Sr2Sc2O5 (P21/c)
functional: r2SCAN+rVV10
volumetric mass density: 4.56 g/cm^3
energy relative to competing phases: 30 meV/atom
crystal binding energy relative to isolated atoms: 6.49 eV atom⁻¹

hexagonal vanadyl phosphate (P6<sub>3</sub>/m)
functional: r²SCAN
volumetric mass density: 2.90 g/cm^3
energy relative to competing phases: 360 meV/atom
crystal binding energy relative to isolated atoms: 5.25 eV atom⁻¹